Simulation summary

At the r2SCAN-L level, CuAgPt2 (P4mm, tetragonal) shows an average volume per atom of 15.2 Å^3/atom. According to LDA, zinc-blende SiGe (F-43m, cubic) has an average volume per atom of 20.9 Å^3/atom. According to rev-vdW-DF2, WSSe (R3m) has an average volume per atom of 19.2 Å^3/atom. At the PBEsol level, ZnMn4Hf (F-43m, cubic) shows an average volume per atom of 12.5 Å^3/atom. According to PBEsol, Al2MgSi2 (P-3m1, trigonal) has an average volume per atom of 18.8 Å^3/atom. At the HSE06 level, CdHgZn3S3Te2 (Cm) shows an average volume per atom of 25.4 Å^3/atom. At the r2SCAN level, Sc2Zr2CoNiZn2 (I4mm) (at 8 GPa) shows an average volume per atom of 16.0 Å^3/atom. At the rVV10 level, PbInTe (R-3m, rhombohedral) shows an average volume per atom of 39.5 Å^3/atom. According to PBEsol, CaMgAg2Zn (F222) has an average volume per atom of 21.0 Å^3/atom. According to vdW-DF2, ZnCuIr2 (P4mm, tetragonal) ([100] axis strained uniaxially by +0.75%) has an average volume per atom of 15.2 Å^3/atom. At the r2SCAN level, TiTeH2 (Cm) shows an average volume per atom of 12.2 Å^3/atom. According to PBEsol, AlZnMg (Cmcm, orthorhombic) has an average volume per atom of 17.8 Å^3/atom.